Simulation summary

We ran r²SCAN on ordered Sn₀.₅Ge₀.₅ in P2/c and found that its density of states within about 0.2 eV of the Fermi level is 0.395 states/eV per atom and its mean Fermi velocity is 11.29 10⁵ m/s. We ran optB86b-vdW on Ni₂In₃ in P3̄m1 and found that its density of states within about 0.2 eV of the Fermi level is 0.332 states/eV per atom. We ran GGA-PBEsol on Co₃Cu₃Ni₂ in Pmm2 and found that its density of states within about 0.2 eV of the Fermi level is 1.177 states/eV per atom, its spin polarisation near the Fermi level is -69.66 % and its largest spin moment on one atom is 1.597 μB. When PdCd₃ in Pm3̄m is calculated with r²SCAN, the density of states within about 0.2 eV of the Fermi level is 0.291 states/eV per atom and the mean Fermi velocity is 12.63 10⁵ m/s.